Computed values

crystal & symmetry & method & electronic permittivity & ionic permittivity & refractive index & birefringence & reflectance below the gap & electronic polarisability [Å³ per formula unit] \\
\hline
α-FeSO$_4$ & - & r2SCAN+U and HSE06 & 2.84 & 4.38 & 1.69 & 0.016 & 0.065 & 6.34 \\
tetragonal AlPS$_4$ & I$\bar{4}$ & DFT (r2SCAN) & 4.74 & 2.26 & 2.18 & 0.031 & 0.137 & 18.1 \\